Calculated properties

Compound & Case & Method & Remark & Average Br–Hf ICOHP of added Br bonded to 2 Hf [eV] & Mean BO(Br–Hf) by ICOBI, added Br bonded to 2 Hf \\
\hline
rearranged configuration of clean monoclinic HfO$_{2}$(001) after Br-for-O substitution (2.8 O nm⁻², 2 Br per O) & 1.05 nm² slab cell & r2SCAN+rVV10 & a rebuilt layer, which a real surface needn't reach; from a provisional projection & -3.13 & 0.52 \\